DFT results

| Compound | Symmetry | System | Theory | Remark | Result | lab value |
|---|---|---|---|---|---|---|
| LaAu2GaSn | P4/nmm | (100) surface, 6.8 Å film | DFT (LDA) | - | D(E) averaged from about 0.2 eV below to about 0.2 eV above E_F 0.703 states/eV per atom | - |
| tetragonal Ga5AlP6 | P-4m2, #115 | neutral phosphorus antisite on the gallium site (site 2 of 3), supercell of 48 atoms | DFT-r2SCAN | - | computed largest eigenvalue gap in the neighborhood of the Fermi level 0.722 eV; computed ε(lowest unoccupied) − ε(highest occupied) 0.000 eV | - |
| monoclinic VMoSb4 | Cm, #8 | tungsten on the molybdenum site, 1/6 substitution | r²SCAN+SOC | - | D(E) averaged from about 0.4 eV below to about 0.4 eV above E_F 0.479 states/eV per atom | - |
| rhombohedral InNbO3 | R-3, #148 | 2D sheet, 1 monolayer | r²SCAN+rVV10 | - | ionization potential 5.91 eV | - |
| monoclinic InGaAl3Sb5 | Cm, #8 | - | PET-OMat-S+D3(BJ) (machine-learned potential) | - | E_form -0.05 eV atom⁻¹ | - |
| hexagonal HfAuIn | P-6m2, #187 | nickel on the gold site, 1/12 substitution | DFT-r2SCAN | doubtful: the cells may differ in a second way, such as a distortion that only some of them made, so their differences needn't come from the stated change | D(E) averaged from about 0.4 eV below to about 0.4 eV above E_F 0.470 states/eV per atom | - |
| orthorhombic SrCoN2 | Cmce, #64 | - | PET-OMat-S (machine-learned potential) | - | elastic Debye temperature θ_D 307.0 K | - |
| rhombohedral MgVN2 | R-3m, #166 | (10-10)-oriented surface, film thickness 5.8 Å | mBEEF | doubtful: it includes the strain energy of another functional's geometry | surface energy σ 2.44 J/m^2 | - |
| La2RuIrP2O2 | P-4m2 | neutral P-on-Ir antisite, 32-atom cell | vdW-DF2 | - | D(E) averaged from about 0.4 eV below to about 0.4 eV above E_F 0.204 states/eV per atom | - |
| tetragonal CaRh2Si2 | I4/mmm, #139 | (1 0 0)-oriented surface, film thickness 6.1 Å | DFT-r2SCAN | - | WF 4.26 eV | - |
| hexagonal ZrNiAl | P-62m, #189 | gold on the nickel site (6-fold site), x_Au = 16.7% | DFT-PBEsol | - | D(E) averaged from about 0.4 eV below to about 0.4 eV above E_F 0.655 states/eV per atom | - |
| MgLaCuZn | F-43m | Au substituting for Mg, 1 in 8 | N12 | - | D(E) averaged from about 0.4 eV below to about 0.4 eV above E_F 0.612 states/eV per atom | - |
| monoclinic Pb2GeSe3 | C2/m, #12 | - | OFR2 | - | cell volume per atom 26.3 A^3/atom | - |
| orthorhombic Ba3Pd2Ga2 | Immm, #71 | (1 0 0)-oriented surface, film thickness 8.7 Å | DFT-PBEsol | - | surface energy σ 0.67 J/m^2 | - |
| monoclinic MgBe2Se3 | Cc, #9 | (0 1 0)-oriented surface, film thickness 5.8 Å | TASK | - | computed electronic band gap 3.79 eV | - |
| tetragonal Sr4Mg3Al | P4/mmm, #123 | - | DFT-r2SCAN | - | D(E) averaged from about 0.2 eV below to about 0.2 eV above E_F 0.746 states/eV per atom | - |
| rhombohedral NbMo7 | R-3m, #166 | neutral niobium antisite on the molybdenum site (site 1 of 3), supercell of 32 atoms, under niobium-rich conditions | DFT-HSE06 | doubtful: it includes the strain energy of another functional's geometry | defect formation energy -0.44 eV | - |
| triclinic TaW5Mo3 | P-1, #2 | hafnium on the tantalum site, 1/4 substitution | BEEF-vdW | - | D(E) averaged from about 0.4 eV below to about 0.4 eV above E_F 0.454 states/eV per atom | - |
| monoclinic alumina | P21/c, #14 | (0 0 1)-oriented surface, film thickness 5.0 Å | MACE-MPA-0 (machine-learned potential) | - | surface energy σ 0.79 J/m^2 | Al2O3 (phase not stated): mean surface energy 0.905 J/m² (face) |
| tetragonal NbRhAu | I4mm, #107 | (1 1 0)-oriented surface, film thickness 11.9 Å | MGGAC | - | D(E) averaged from about 0.2 eV below to about 0.2 eV above E_F 0.618 states/eV per atom | - |
| orthorhombic CaNi2P4 | Fddd, #70 | (1 0 0)-oriented surface, film thickness 6.4 Å | r²SCAN+rVV10 | doubtful: it includes the strain energy of another functional's geometry | surface energy σ 1.06 J/m^2 | - |
| rhombohedral Fe2PtNi | R-3m, #166 | (10-10)-oriented surface, film thickness 6.8 Å | DFT-HSE06 | - | computed electronic band gap 0.00 eV | - |
| TiTa2Ru4Al | P4/mmm | (110) surface, 8.7 Å film | DFT-HSE06 | - | computed electronic band gap 0.00 eV | - |
| tetragonal ordered In2.5Ga0.5S4 | I-4, #82 | neutral vacancy on the sulfur sublattice (next to 1 Ga and 3 In), supercell of 28 atoms | DFT-r2SCAN | - | D(E) averaged from about 0.4 eV below to about 0.4 eV above E_F 0.162 states/eV per atom | - |